compound, case, method, remark, isotropic H-1 hyperfine coupling of the atom with the most spin (charge state 0) [MHz]
interstitial H near the interface of amorphous HfO2 on monolayer WSe2, "5.6 Å into the amorphous HfO2 from interface 2, bonded to 1 O at charge +1, bonded to 3 Hf at charge -1", HSE06+D3(BJ), one site in one model; this method missed its lab check, 1329.3